Simulation summary

Task: estimate the DFT-PBEsol result for a neutral S monovacancy (next to 3 Re) in MoRe3S4Te4 (space group R3m) (24 atoms/cell).
Answer: mean outward NN displacement Δr around the defect -0.029 Å and max. displacement of host atoms 0.041 Å

Task: estimate the DFT-r2SCAN result for a neutral In-on-As antisite (site 4 of 5) in In6PAs5 (space group Cm) (36-atom cell).
Answer: mean outward NN displacement Δr around the defect 0.111 Å and max. displacement of host atoms 0.137 Å

Task: estimate the DFT-PBE result for a neutral Sb monovacancy (site 2 of 3) in SrHfCu2Sb4 (space group P4mm) (32 atoms/cell).
Answer: mean outward NN displacement Δr around the defect -0.542 Å and max. displacement of host atoms 0.550 Å

Q: What does rev-vdW-DF2 give for a neutral Se monovacancy in WMoS3Se (space group R3m) (24 atoms/cell)?
A: The mean outward NN displacement Δr around the defect is -0.077 Å and the max. displacement of host atoms is 0.086 Å.

Task: estimate the DFT-r2SCAN result for a neutral Te-on-Pt antisite in PtBiTe (space group P213) (24-atom cell).
Answer: mean outward NN displacement Δr around the defect 0.243 Å and max. displacement of host atoms 0.274 Å

Q: What does DFT-r2SCAN give for a neutral N monovacancy in ScCu2N2I (space group P-6m2) (24 atoms/cell)?
A: The mean outward NN displacement Δr around the defect is 0.366 Å and the max. displacement of host atoms is 0.527 Å.

Task: estimate the DFT-PBE result for a neutral Se vacancy (site 2 of 2) in Zn5S3Se2 (space group Cm) (30-atom cell).
Answer: mean outward NN displacement Δr around the defect -0.209 Å and max. displacement of host atoms 0.681 Å

Q: What does DFT-PBEsol give for a neutral As-on-Sn antisite defect in ZnSnAsSb (space group R3m) (28 atoms/cell)?
A: The mean outward NN displacement Δr around the defect is -0.096 Å and the max. displacement of host atoms is 0.102 Å.